{"formula": "rhombohedral Ba1 Mg1 Ni2 O6", "sg": "#148", "xc": "r²SCAN", "modulus of rigidity (G) [GPa]": 49, "Young's modulus E [GPa]": 128}
{"formula": "hexagonal B4 Re1 Ru1", "sg": "#187", "xc": "r²SCAN", "modulus of rigidity (G) [GPa]": 252, "Young's modulus E [GPa]": 605}
{"formula": "monoclinic Ir1 Ni2 Rh2", "sg": "#12", "xc": "r²SCAN+rVV10", "modulus of rigidity (G) [GPa]": 133, "Young's modulus E [GPa]": 342}
{"formula": "Ba3Mn2O8", "sg": "R-3m", "xc": "r²SCAN+U", "modulus of rigidity (G) [GPa]": 35, "Young's modulus E [GPa]": 91}
{"formula": "cubic Li2 Pd1 Sn1", "sg": "#216", "xc": "r²SCAN", "modulus of rigidity (G) [GPa]": 31, "Young's modulus E [GPa]": 82}
{"formula": "orthorhombic Pb1 Pt1 Se3", "sg": "#62", "xc": "r²SCAN+rVV10", "modulus of rigidity (G) [GPa]": 24, "Young's modulus E [GPa]": 61}
{"formula": "rhombohedral Se1 Te1 W1", "sg": "#160", "xc": "r²SCAN+rVV10", "modulus of rigidity (G) [GPa]": 32, "Young's modulus E [GPa]": 78}
{"formula": "orthorhombic stannous sulfate (SnSO₄)", "sg": "#62", "xc": "r²SCAN", "modulus of rigidity (G) [GPa]": 8, "Young's modulus E [GPa]": 20}
{"formula": "orthorhombic Ag1 Zn3", "sg": "#62", "xc": "r²SCAN", "modulus of rigidity (G) [GPa]": 37, "Young's modulus E [GPa]": 98}
{"formula": "Li5Lu3HfPt12Be49Zn2", "sg": "Pmm2", "xc": "r²SCAN", "modulus of rigidity (G) [GPa]": 128, "Young's modulus E [GPa]": 298}
{"formula": "tetragonal C1 La1 Mo2 Si2", "sg": "#123", "xc": "r²SCAN", "modulus of rigidity (G) [GPa]": 109, "Young's modulus E [GPa]": 270}
{"formula": "triclinic Al6 Ni7 O18 Sr1", "sg": "#2", "xc": "r²SCAN+U", "modulus of rigidity (G) [GPa]": 108, "Young's modulus E [GPa]": 271}
{"formula": "tetragonal Al1 Ga1 Mg1 O4", "sg": "#91", "xc": "r²SCAN", "modulus of rigidity (G) [GPa]": 117, "Young's modulus E [GPa]": 294}
{"formula": "orthorhombic Hf1 N4 W2", "sg": "#58", "xc": "r²SCAN", "modulus of rigidity (G) [GPa]": 191, "Young's modulus E [GPa]": 466}
{"formula": "MgCd2Sb6", "sg": "I4122", "xc": "r²SCAN+rVV10", "modulus of rigidity (G) [GPa]": 15, "Young's modulus E [GPa]": 40}
{"formula": "Sc6C2O2N", "sg": "C2/m", "xc": "r²SCAN", "modulus of rigidity (G) [GPa]": 113, "Young's modulus E [GPa]": 272}